Simulation summary

With GGA-PBEsol, we obtain for tetragonal MnAu2(001) surface [I4/mmm] (17.4 Å film) a γ_surf of 1.61 J/m2.
With PET-OMAD-S (machine-learned potential), we obtain for tetragonal BaIr2P2(101) surface [I4/mmm] (7.5 Å film) a γ_surf of 1.02 J/m2.
With revPBE+D3(BJ), we obtain for the (010) surface of BaSr [Cmmm] (6.7 Å film) (remark: doubtful: it includes the strain energy of another functional's geometry) a γ_surf of 0.45 J/m2.
Calculations on tetragonal SrCo2P2(101) surface [I4/mmm] (7.1 Å film) with PET-OMat-S (machine-learned potential) yield a γ_surf of 1.06 J/m2.
With GGA-PBEsol, we obtain for tetragonal Sb2POCl(100) surface [P4/nmm] (7.8 Å film) a γ_surf of 0.26 J/m2.
Calculations on orthorhombic NiRhCuAl(110) surface [Pmm2] (8.6 Å film) with GGA-PBE (remark: doubtful: it includes the strain energy of another functional's geometry) yield a γ_surf of 1.29 J/m2.
With GGA-PBE, we obtain for the (001) surface of tetragonal BaO2 [I4/mmm] (6.9 Å film) (remark: doubtful: it includes the strain energy of another functional's geometry) a γ_surf of 0.20 J/m2.
With MACE-MPA-0 (machine-learned potential), we obtain for the (11-20) surface of TiCrCN [R3m] (8.9 Å film) (remark: not the ground state) a γ_surf of 2.27 J/m2.
With PW91, we obtain for the (0001) surface of D019 Fe3Ga [P63/mmc] (4.1 Å film) (remark: doubtful: it includes the strain energy of another functional's geometry) a γ_surf of 1.91 J/m2.
With PET-OMat-S (machine-learned potential), we obtain for w-BN(11-20) surface (6.4 Å film) a γ_surf of 2.30 J/m2.
With MACE-MPA-0 (machine-learned potential), we obtain for the (001) surface of fcc Ir [Fm-3m] (17.3 Å film) a γ_surf of 2.85 J/m2.
With MACE-MPA-0+D3(BJ) (machine-learned potential), we obtain for trigonal Mg4SeTe3(11-20) surface [P3m1] (11.3 Å film) a γ_surf of 0.45 J/m2.
With r²SCAN+rVV10, we obtain for orthorhombic TiNbSi4(110) surface [F222] (6.3 Å film) (remark: doubtful: it includes the strain energy of another functional's geometry) a γ_surf of 2.70 J/m2.
With LDA, we obtain for orthorhombic TiSnS4(110) surface [Imma] (7.6 Å film) a γ_surf of 0.51 J/m2.
Calculations on rhombohedral Al2PAs(11-20) surface [R3m] (9.9 Å film) with revPBE (remark: doubtful: it includes the strain energy of another functional's geometry) yield a γ_surf of 0.70 J/m2.
Calculations on tetragonal Mg3F2Br4(100) surface [I4/mmm] (15.4 Å film) with PET-MAD-S 1.6 (machine-learned potential) yield a γ_surf of 0.16 J/m2.